HSE06 on r2SCAN geometries predicts that a Ga atom (bonded to 4 O at 1.81 to 1.92 Å) in amorphous InGaZnO4 (cooled at 3 K/ps) (defect-free, quenched sample 1) (remark: such values missed their lab check; a learned potential made the glass; the sign means little, as η is near 1) has a ⁷¹Ga quadrupolar coupling constant C_Q of 14.5 MHz.